Within rev-vdW-DF2, the reaction Ru(PF2)2* → Ru(PF2)* + PF2* on Ru(0001) (remark: this method missed its lab check; the saddle has no imaginary mode on a rigid slab) is found to have a forward activation barrier from the adsorbed reactant of 0.29 eV.
Within RPBE//rev-vdW-DF2, the decomposition of surface-bound RhF<sub>6</sub> to surface-bound RhF<sub>5</sub> and fluorine adatom on Rh(111) is found to have a forward activation barrier from the adsorbed reactant of 0.77 eV and an apparent activation barrier, referenced to the gas-phase reactant of -2.29 eV.
the reaction SiHCH3* → SiCH3* + H* on Si-terminated tetragonal MoSi2(112) was studied in r2SCAN+rVV10//rev-vdW-DF2 (remark: the same calculation in rev-vdW-DF2 missed its lab check), where its forward activation barrier from the adsorbed reactant equals 0.66 eV.
Within optB88-vdW//rev-vdW-DF2, CCCC* dissociation to 2 C2* on the Al termination of Al<sub>3</sub>Ta(110) (remark: the same calculation in rev-vdW-DF2 missed its lab check) is found to have a forward activation barrier from the adsorbed reactant of 0.69 eV.
the decomposition of surface-bound N(CH<sub>3</sub>)<sub>2</sub> to surface-bound CH<sub>3</sub>NCH<sub>2</sub> and hydrogen adatom on Cu(111) was studied in RPBE//rev-vdW-DF2, where its forward activation barrier from the adsorbed reactant equals 1.00 eV.
the elementary step Ir(C<sub>2</sub>H<sub>4</sub>)F<sub>5</sub>* → IrF<sub>5</sub>* + C<sub>2</sub>H<sub>4</sub>* on IrAl(110) with mixed Al/Ir termination was studied in r2SCAN+rVV10//rev-vdW-DF2 (remark: the same calculation in rev-vdW-DF2 missed its lab check; only an estimate, as no saddle converged), where its forward activation barrier from the adsorbed reactant equals 0.44 eV.
Within r2SCAN+rVV10//rev-vdW-DF2, ring opening of adsorbed cyclo[C(CCH<sub>2</sub>)CCCHCH] to adsorbed CH<sub>2</sub>CC(C)CHCHC on the mixed Ni/Si-terminated NiSi(111) surface (remark: the same calculation in rev-vdW-DF2 missed its lab check; the surface itself rearranges; the barrier may be too low, as DFT didn't follow the whole path; a much lower path may exist) is found to have a forward activation barrier from the adsorbed reactant of 2.14 eV.
the reaction SiI3CH2CHCH2* → SiI2CH2CHCH2* + I* on Ni-terminated δ-Ni2Si(100) (axes b < a < c) was studied in optB88-vdW//rev-vdW-DF2 (remark: the same calculation in rev-vdW-DF2 missed its lab check), where its forward activation barrier from the adsorbed reactant equals 0.46 eV and its apparent activation barrier, referenced to the gas-phase reactant equals -1.99 eV.
the decomposition of surface-bound MoI<sub>3</sub> to surface-bound MoI<sub>2</sub> and iodine adatom on Mo(110) was studied in RPBE//rev-vdW-DF2 (remark: a bond is so stretched that an adsorbate may be little more than its pieces; the barrier may be too low, as DFT didn't follow the whole path), where its forward activation barrier from the adsorbed reactant equals 0.14 eV.
Within r2SCAN+rVV10//rev-vdW-DF2, the decomposition of surface-bound CH<sub>2</sub>CHCHCH<sub>2</sub>O to surface-bound CH<sub>2</sub>CHCHCH<sub>2</sub> and oxygen adatom on Ir(211) (remark: the same calculation in rev-vdW-DF2 missed its lab check) is found to have a forward activation barrier from the adsorbed reactant of 1.27 eV.
Within optB88-vdW//rev-vdW-DF2, bond scission in CH<sub>3</sub>N(CH<sub>3</sub>)NH* to give N(CH<sub>3</sub>)<sub>2</sub>* and NH* on the N-terminated ε-TaN(10-11) slab (remark: the same calculation in rev-vdW-DF2 missed its lab check) is found to have a forward activation barrier from the adsorbed reactant of 0.23 eV.
the reaction NHNH* → NHN* + H* on N/Ti-terminated TiN(100) was studied in r2SCAN+rVV10//rev-vdW-DF2 (remark: the same calculation in rev-vdW-DF2 missed its lab check), where its forward activation barrier from the adsorbed reactant equals 1.52 eV and its apparent activation barrier, referenced to the gas-phase reactant equals -0.79 eV.
Within rev-vdW-DF2, the reaction CC(O)CC(CF2)O* → CCCC(CF2)O* + O* on Al-terminated θ-CuAl2(001) (remark: this method missed its lab check; the surface itself rearranges; only an estimate, as no saddle converged) is found to have a forward activation barrier from the adsorbed reactant of 0.56 eV.
Within optB88-vdW//rev-vdW-DF2, the reaction acac* → CH3C(CH)O* + CH3CO* on Si-terminated CoSi2(111) (acac: acetylacetonate) (remark: the same calculation in rev-vdW-DF2 missed its lab check) is found to have a forward activation barrier from the adsorbed reactant of 0.71 eV.
the surface reaction SiClF<sub>3</sub>_ads → SiClF<sub>2</sub>_ads + F_ads on C54-type TiSi<sub>2</sub>(131) terminated by both Si and Ti atoms (axis convention a < b < c) was studied in r2SCAN+rVV10//rev-vdW-DF2 (remark: the same calculation in rev-vdW-DF2 missed its lab check; DFT didn't follow the whole path), where its forward activation barrier from the adsorbed reactant equals 0.26 eV and its apparent activation barrier, referenced to the gas-phase reactant equals -0.46 eV.
Within r2SCAN+rVV10//rev-vdW-DF2, the reaction CH3CH2CH* → CH3CH2C* + H* on Si-terminated ZrSi2(021) (axes c < a < b) (remark: the same calculation in rev-vdW-DF2 missed its lab check) is found to have a forward activation barrier from the adsorbed reactant of 0.82 eV.
Within r2SCAN+rVV10//rev-vdW-DF2, the reaction C2H5* → CH3* + CH2* on Si-terminated tetragonal WSi2(112) (remark: the same calculation in rev-vdW-DF2 missed its lab check) is found to have a forward activation barrier from the adsorbed reactant of 2.55 eV.
C2(ads) → 2 C(ads) on Co(0001) was studied in optB88-vdW//rev-vdW-DF2 (remark: the same calculation in rev-vdW-DF2 missed its lab check), where its forward activation barrier from the adsorbed reactant equals 1.49 eV.
the reaction cyclo[CH(O)CH2CH2CHCHCH]* → cyclo[CCHCH(O)CH2CH2CH]* + H* on W(110) was studied in r2SCAN+rVV10//rev-vdW-DF2 (remark: the same calculation in rev-vdW-DF2 missed its lab check), where its forward activation barrier from the adsorbed reactant equals 0.44 eV.
the reaction AlCl2I* → AlClI* + Cl* on Al/Ni-terminated NiAl(110) was studied in r2SCAN+rVV10//rev-vdW-DF2 (remark: the same calculation in rev-vdW-DF2 missed its lab check; a pose with a barely broken bond is lower), where its forward activation barrier from the adsorbed reactant equals 0.50 eV.
the reaction SiHF3* → SiF3* + H* on Ru/Si-terminated CsCl-type RuSi(110) was studied in rev-vdW-DF2 (remark: this method missed its lab check; a pose with a barely broken bond is lower; the path may rise further; it probably has a faster way to split; only an estimate, as no saddle converged), where its forward activation barrier from the adsorbed reactant equals 0.04 eV.
Within rev-vdW-DF2, the reaction AlCpCl* → AlCl* + (Cp)* on Al/Co-terminated CoAl(110) (remark: this method missed its lab check) is found to have a forward activation barrier from the adsorbed reactant of 0.44 eV.